First-principles data

ScPdCu3Ni in R3m, no. 160 was studied in HSE06 hybrid DFT (remark: doubtful: it includes the strain energy of another functional's geometry), where its excess enthalpy over a mechanical mixture of F-43m ScPdNi4 and F-43m ScPdCu4 equals -19.32 meV atom⁻¹.

Within DFT-LDA, ScPdCu2Ni2 in Imm2 (remark: doubtful: it includes the strain energy of another functional's geometry) is found to have an excess enthalpy over a mechanical mixture of F-43m ScPdNi4 and F-43m ScPdCu4 of -9.261 meV atom⁻¹.